Calculated properties

## rhombohedral GaAlAsSb in R3m, no. 160
PBE+D3 results
volume per atom: 26.6 Å^3/atom

## rhombohedral KNbO3, initialized in the R3m phase
PBEsol results
unit-cell parameter a: 5.658 angstrom
c lattice constant: 6.949 angstrom
volumetric mass density: 4.655 g/cm3
mean nearest-neighbour (NN) spacing: 2.070 angstrom
closest interatomic contact involving niobium: 1.900 angstrom
lab value: KNbO3 (Amm2): density = 4.64 g/cm³ (298 K)

## orthorhombic Mg2CdWO6 in Imm2, no. 44
r2SCAN results
theoretical minimum direct band gap: 2.190 eV

## orthorhombic ScPb2NbO6 in Amm2, no. 38
LAK results
enthalpy of formation: -2.61 eV per atom

## orthorhombic Sr2ZrHfO6 in Amm2, no. 38, pressure: 4 GPa
PET-MAD-S 1.6 (machine-learned potential) results
volume per atom: 13.8 Å^3/atom

## PtCuAl5 in Cm
PBEsol results
theoretical energy gap: 0.00 eV

## MnCoPd3Cu3 in Pmm2
PBE results
volume per atom: 13.6 Å^3/atom

## monoclinic MgCdZn2Te4 in Cm, no. 8, (001) biaxial strain, ε = +1.5%
PBE0@PBE results
theoretical energy gap: 2.48 eV

## Ba2ZrTiO6 in P4/mmm, +3% uniaxial strain along [001]
r2SCAN results
volume per atom: 14.1 Å^3/atom

## monoclinic TiWO5 in Pm, no. 6, pressure: 5 GPa
r²SCAN0 results
theoretical energy gap: 3.39 eV

## monoclinic Ta4WMo3N8 in C2/m, no. 12, (010) biaxial strain, ε = +2.25%
r²SCAN+rVV10 results
mean density of states in a window of roughly ±0.4 eV centred on E_F: 0.420 states/eV per atom

## 3C-GaP
r²SCAN+D4 results
Voigt–Reuss–Hill shear modulus: 58.75 GPa
VRH Young's modulus: 145.6 GPa
elastic constant C11: 144.6 GPa
elastic constant C12: 67.01 GPa
elastic constant C44: 77.62 GPa
lab value: shear modulus = 56.5 GPa, Young's modulus = 140 GPa, C11 = 141.2 GPa (cubic ZnS structure), C12 = 62.53 GPa (single crystal, 300 K), C44 = 70.33 GPa (single crystal, 300 K)

## trigonal Cu2ZnSiO4 in P-3m1, no. 164
MACE-MPA-0 (machine-learned potential) results
enthalpy of formation: -1.20 eV per atom

## monoclinic Ga8P5As3 in Pm, no. 6
GFN1-xTB (tight binding) results
Voigt–Reuss–Hill shear modulus: 35.12 GPa
VRH Young's modulus: 89.19 GPa

## TaMoN2 in R-3m
SevenNet-0 (machine-learned potential) results
remark: doubtful: it relaxed to a cell whose proportions differ from the given one's by over 8%
enthalpy of formation: -0.61 eV per atom

## cubic ZnGa2S4 in Fd-3m, no. 227
PBE+D3(BJ) results
volumetric mass density: 4.273 g/cm3
mean nearest-neighbour (NN) spacing: 2.366 angstrom
unit-cell parameter a: 10.12 angstrom
closest interatomic contact involving gallium: 2.450 angstrom
lab value: ZnGa2S4 (defect chalcopyrite, I-4): density = 3.8 g/cm³ (structure uncertain)

## BiAsSe2Te, freestanding sheet
PBEsol results
ionisation energy: 5.65 eV

## monoclinic Zr6CN5 in C2/m, no. 12
optB88-vdW results
mean density of states in a window of roughly ±0.4 eV centred on E_F: 0.283 states/eV per atom

## cubic Te in Pm-3m, no. 221, initial space group: Pmma
r²SCAN+D3(BJ) results
mean density of states in a window of roughly ±0.4 eV centred on E_F: 0.557 states/eV per atom
energy difference ΔE with respect to the Pm-3m phase: -0.10 meV/atom

## cubic Ag3CdNiSe4 in P-43m, no. 215, FM spin arrangement
LAK results
enthalpy of formation: -0.16 eV per atom

## AgCoPdSn in Pm
vdW-DF-cx results
mean density of states in a window of roughly ±0.2 eV centred on E_F: 0.930 states/eV per atom
spin polarization P close to the Fermi level: -56.60 %
maximum spin magnetic moment on a single atom: 1.371 μB

## tetragonal Rb3NbSe4 in I-42m, no. 121
PBE results
remark: doubtful
directionally averaged hole effective mass (harmonic mean): 2.940 m_0

## monoclinic HfNbIr2O8 in C2/m, no. 12
LDA results
remark: doubtful: it includes the strain energy of another functional's geometry
enthalpy of formation: -2.24 eV per atom

## monoclinic CdZn3SO3 in Pm, no. 6, (001) biaxial strain, ε = +0.75%
PBEsol results
lowest zone-centre optic mode frequency (negative when imaginary): 41.13 1/cm

## HfSeTe, freestanding sheet, biaxially strained in plane by +1.5%
HSE06 results
conduction band minimum below the vacuum level: 4.58 eV

## ZrTi3Si4 in Pmm2
r2SCAN results
mean density of states in a window of roughly ±0.2 eV centred on E_F: 0.403 states/eV per atom

## zinc-blende ZnSe in F-43m
PET-MAD-S 1.6+D3(BJ) (machine-learned potential) results
bulk elastic modulus: 63 GPa
lab value: bulk modulus = 62.4 GPa (zincblende)

## PbY2ZrO6 in R32, on the lattice of PbSc2ZrO6
PBE results
theoretical energy gap: 1.86 eV

## monoclinic Sn4GeSi7 in Cm, no. 8
PBEsol results
mean density of states in a window of roughly ±0.4 eV centred on E_F: 0.160 states/eV per atom

## monoclinic ZnIn2Se2Te2 in C2, no. 5
SevenNet-l3i5 (machine-learned potential) results
lowest zone-centre optic mode frequency (negative when imaginary): 51.76 1/cm

## orthorhombic KLuSn2O6 in Amm2, no. 38
PBE results
directionally averaged hole effective mass (harmonic mean): 1.642 m_0

## In3Al3As2Sb4 in Cm
PBE results
minimum distance from Al to its nearest neighbors: 2.585 angstrom
longest center-to-vertex distance in the Al coordination polyhedron: 2.784 angstrom